Ir4Rh [C2/m], palladium replacing rhodium, 1 in 6 | GGA-PBEsol | density of electronic states g(E) within roughly 0.4 eV on either side of the Fermi level 1.004 states/eV per atom
Hf3Ru2Pd [P4/mmm], (110) surface, 9.0 Å film | rev-vdW-DF2 | computed energy band gap 0.00 eV
rutile-type ruthenium dioxide, cobalt replacing ruthenium, 25% Co | OFR2 | density of electronic states g(E) within roughly 0.4 eV on either side of the Fermi level 0.575 states/eV per atom
Hf4SnAsN2 [P-6m2], neutral Hf-on-Sn antisite, 32-atom cell, from the pure elements | PET-OMat-S (machine-learned potential) | energy of formation 0.91 eV
GdSn2 [Cmcm], (010) surface plane, 8.1 Å film | GGA-PBEsol | E_surf 1.07 J/m2
I4SeTl2 [I4/mmm], (101) surface plane, 5.9 Å film | HSE | CBM depth below vacuum 3.59 eV
Ca2Cu [Pnma] | r²SCAN | enthalpy of formation -0.08 eV per atom
SrHN [Cmcm], (001) surface, 16.3 Å film | HSE | z_max − z_min of the slab's atomic positions 15.34 Å | min. internuclear distance 1.033 Å
IrPt3Sb8 [R-3] | AM05 | density of electronic states g(E) within roughly 0.4 eV on either side of the Fermi level 0.392 states/eV per atom
AsSc5Si2 [Fmmm], neutral arsenic vacancy defect, 32-atom cell, from the pure elements | PET-OMAD-S (machine-learned potential) | energy of formation 4.21 eV
MgZrAl, (10-10) film, about 14 Å thick (on the ordered crystal's own axes), with In for the outermost Al | HISS | work function φ 4.11 eV
BaGe2MgPt [I-4m2], (100) surface plane, 4.4 Å film | GGA-PBEsol | E_surf 0.77 J/m2
ordered In0.6Ga0.4N [I-4m2], oxygen replacing nitrogen (next to 4 Ga), 1 in 25 | MACE-MPA-0 (machine-learned potential) | substitution energy E_sub -2.33 eV
N7Ta3W4 [P-6m2], tin replacing tungsten (site 1 of 2), 25% Sn | r²SCAN | density of electronic states g(E) within roughly 0.4 eV on either side of the Fermi level 0.285 states/eV per atom
AsGa3In3NP4 [P1] | GGA-PBEsol | V/N 21.2 A^3/atom
LaPdSb2 [P4/nmm] | optB88-vdW | density of electronic states g(E) within roughly 0.2 eV on either side of the Fermi level 0.639 states/eV per atom
ClSbSe [P21/m], two-dimensional (2D) nanosheet, 1 layer | PET-OMat-S+D3(BJ) (machine-learned potential) | cleavage energy Ecl 0.25 J/m2
Co3Mn4Ni [Im-3m] | LDA | total magnetic moment per atom 2.06 μB per atom
Al4MgY [Immm], (100) surface plane, 6.7 Å film | GGA-PBEsol | E_surf 1.19 J/m2
Al3Co2Zn [P4/mmm], (110) surface plane, 8.1 Å film | PBEsol+DMFT | max. long-lived d moment (PM state) 0.472 μB | max. d-shell μ_inst 1.402 μB | m*/m_band 1.685
Al3Au2Hf2RhZr [Amm2] | r2SCAN+D3(BJ)-ATM | density of electronic states g(E) within roughly 0.4 eV on either side of the Fermi level 0.472 states/eV per atom
AlCoY2 [P4/mmm], zinc replacing aluminum, 1 in 8 | HSE | substitution energy E_sub 0.34 eV
AgAuPdSn [F-43m], (110) surface, 18.4 Å film | rev-vdW-DF2 (remark: doubtful: it includes the strain energy of another functional's geometry) | E_surf 0.87 J/m2
BCo2GeY, (100) slab, about 7 Å thick (on the ordered crystal's own axes), with Ni for the outermost Co | GGA-PBEsol | mean NN distance 2.165 Å | vertical height h between the lowest and highest atoms 5.825 Å | distance from a substituted site to the nearest host atom in the film 2.043 Å